## thallium manganese trichloride (Pnma), (010) surface plane, 7.5 Å film
HSE06 hybrid DFT results
average nearest-neighbor distance ⟨d_NN⟩: 2.511 angstrom
distance between the top and bottom atomic planes of the slab: 7.010 angstrom
shortest interatomic distance d_min: 2.310 angstrom

## MgCd3S2Se2 (R3m), (11-20) surface plane, 6.3 Å film
HSE06 hybrid DFT results
average nearest-neighbor distance ⟨d_NN⟩: 2.502 angstrom
distance between the top and bottom atomic planes of the slab: 4.727 angstrom
shortest interatomic distance d_min: 2.381 angstrom

## zinc-blende lithium chloride, (110) surface plane, 7.7 Å film
HSE06 hybrid DFT results
average nearest-neighbor distance ⟨d_NN⟩: 2.292 angstrom
distance between the top and bottom atomic planes of the slab: 5.862 angstrom
shortest interatomic distance d_min: 2.262 angstrom

## BaY4In5 (P4/mmm), (101) surface plane, 11.1 Å film
r2SCAN meta-GGA results
average nearest-neighbor distance ⟨d_NN⟩: 3.213 angstrom
distance between the top and bottom atomic planes of the slab: 10.16 angstrom
shortest interatomic distance d_min: 3.091 angstrom

## Ta4VMn5 (P4/mmm), (101) surface plane, 5.9 Å film
r2SCAN meta-GGA results
average nearest-neighbor distance ⟨d_NN⟩: 2.402 angstrom
distance between the top and bottom atomic planes of the slab: 4.900 angstrom
shortest interatomic distance d_min: 2.238 angstrom

## BaLa8Ir4 (C2/m), (110) surface plane, 8.2 Å film
DFT (PBEsol) results
average nearest-neighbor distance ⟨d_NN⟩: 2.773 angstrom
distance between the top and bottom atomic planes of the slab: 6.275 angstrom
shortest interatomic distance d_min: 2.682 angstrom

## NiSi, (001) film, about 11 Å thick, with Ir for the outermost Ni
DFT (PBEsol) results
average nearest-neighbor distance ⟨d_NN⟩: 2.278 angstrom
thickness d from the bottommost to the topmost atom: 9.998 angstrom
nearest-neighbour distance from a substitution site to the rest of the slab: 2.370 angstrom

## La2AgCu (Pmc21), (110) surface, 3.7 Å film
r2SCAN meta-GGA results
average nearest-neighbor distance ⟨d_NN⟩: 2.818 angstrom
distance between the top and bottom atomic planes of the slab: 2.886 angstrom
shortest interatomic distance d_min: 2.691 angstrom

## ScHfP2 (R-3m), (11-20) surface plane, 12.9 Å film
r2SCAN meta-GGA results
average nearest-neighbor distance ⟨d_NN⟩: 2.575 angstrom
distance between the top and bottom atomic planes of the slab: 11.39 angstrom
shortest interatomic distance d_min: 2.458 angstrom

## hR24-tungsten triboride, (10-10) surface plane, 7.5 Å film
r2SCAN meta-GGA results
average nearest-neighbor distance ⟨d_NN⟩: 1.816 angstrom
distance between the top and bottom atomic planes of the slab: 6.101 angstrom
shortest interatomic distance d_min: 1.593 angstrom

## PdAuAl4, film with its surfaces parallel to the (101) planes, about 14 Å thick ({111} on the underlying cubic axes), with Ga for the outermost Al
DFT (PBEsol) results
average nearest-neighbor distance ⟨d_NN⟩: 2.534 angstrom
thickness d from the bottommost to the topmost atom: 11.74 angstrom
nearest-neighbour distance from a substitution site to the rest of the slab: 2.503 angstrom

## ordered In0.5Ga0.5S (Cm), 2D form, 1 layer
HSE06+D3 results
average nearest-neighbor distance ⟨d_NN⟩: 2.390 angstrom
thickness d from the bottommost to the topmost atom: 3.013 angstrom
lattice parameter a: 3.728 angstrom
lattice constant b: 10.38 angstrom